CF₄ on (1×1)-H/Ru(0001), H at fcc sites, associative (non-dissociative) adsorption at 0.99 nm⁻² | r2SCAN+rVV10 | adsorbate net charge from Bader analysis -0.03 e | ΔΦ_ads -0.06 eV